reduced-density amorphous InGaZnO4 (ρ = 4.75 g cm⁻³), O atom (bonded to 1 In, 1 Ga and 1 Zn at 1.81 to 2.09 Å), defect-free, melt-quenched sample 4
functional: DFT-r2SCAN
remark: such values missed their lab check; a learned potential made the glass
C_Q(¹⁷O): 3.83 MHz
quadrupolar asymmetry parameter ηQ: 0.72